Simulation summary

With rev-vdW-DF2, we obtain for the band of the torsion of OH bonded to Si (mixed with the torsion of NH2 bonded to N; 3 modes per cell) at the reacting site after the step O-MoCl4* + N2H4 → O-MoCl3(NHNH2)* + HCl (earlier: MoCl5 binds at O-H and loses Cl as HCl) on α-cristobalite SiO2(101) with 4.9 single silanols per nm² (1.6 nm² cell) (remark: not checked against measurements; the product may have lower forms; less sure, as it couples to atoms that were held) an infrared intensity (per cell, field normal to the surface) of 46 km/mol.